Computed values

Task: estimate the r²SCAN result for interstitial Ag in Si-rich a-SiN:H (13 at.% H) (charge -1, mean over cells' lowest sites) (remark: this method missed its lab check; the glass is a bond-switching model).
Answer: distance from Ag to its nearest atom 2.13 Å